Calculated properties

a free-standing (101) film of 8 cation layers cut from polar orthorhombic (Pca21) Hf0.5Zr0.5O2, polar axis c, Hf and Zr in alternate planes, with 2 × (OH⁻ added on the positive face and H⁺ added on the negative face) per 37 Å² cell
functional: PBEsol on r2SCAN+rVV10 geometries
remark: not checked against measurements; it may have no barrier to the lower form; sensitive to the arrangement of H; only metastable
vacuum level on the side the polarization points toward minus that on the opposite side: 0.43 eV

polar o-phase (Pca21) ZrO2 (101) film with 8 layers of metal ions and vacuum on both sides, uncapped clean surfaces, c-axis polar
functional: PBEsol on r2SCAN+rVV10 geometries
remark: not checked against measurements; it may have no barrier to the lower form; only metastable
vacuum level on the side the polarization points toward minus that on the opposite side: -1.52 eV